According to r²SCAN+U, Bi2CuFeO6 (space group R3) has a site moments (Cu) of -0.91 μB and a site moments (Fe) of 3.78 μB.
At the r²SCAN+U level, Ca2HoUO6 (space group R3, #146) shows an electron mass (in the ab plane) of 7.1 m_e and an electron mass (along c) of 5.8 m_e.
According to r2SCAN, Ca2MgNi3Ge4 (space group P-4m2, #115) has a volume of 17.3 Å³/atom.
According to r2SCAN, Cr2CoNi6 (space group Fmmm, #69) has a log moment slope with log volume of 1.95 and a hydrostatic bulk modulus of 177 GPa.
According to r2SCAN, Rh4PdPt8 (space group C2/m, #12) has a mean Bader charge (Rh) of 0.26 e, a mean Bader charge (Pd) of 0.09 e and a mean Bader charge (Pt) of -0.14 e.
At the r²SCAN+rVV10 level, Ga3Te3I (space group Pnma) shows a band centre from the valence band top (filled shells, Te 5p) of -2.39 eV, an electrons per atom (filled shells, I 5p) of 5.3 and a band centre from the valence band top (filled shells, I 5p) of -1.80 eV.
According to r2SCAN, Sr2CaSn9 (space group P4/mmm, #123) has a bulk modulus of 46 GPa.
According to r2SCAN, V7Ru6B8 (space group P6/m) has a field gradient Vzz (Ru) of -4.77 ×10²¹ V/m², a field gradient's asymmetry (Ru) of 0.79, a quadrupole coupling size (Ru) of 53.1 MHz and a highest NQR line (Ru) of 14.5 MHz.
According to r2SCAN, SrPt2P2 (space group P4/nmm, #129) has a resistivity times mean free path along worst axis of 26.2 ×10⁻¹⁶ Ω m².
According to r2SCAN, HfZrTiNi2Pd2As4 (space group Pm, #6) has a shear modulus of 60.9 GPa, a Young's modulus of 160 GPa, a Poisson ratio of 0.31, a density of 8.62 g/cm³, a hydrostatic bulk modulus of 141 GPa and a universal anisotropy index of 0.20.
At the r2SCAN level, Sc2CrCo3 (space group P63/mmc, #194) shows a states at the Fermi level of 0.79 per eV per atom.
According to r²SCAN+rVV10, TlPb8O4Br9 (space group P4/n, #85) has a distance to the next valence band of 0.00 eV.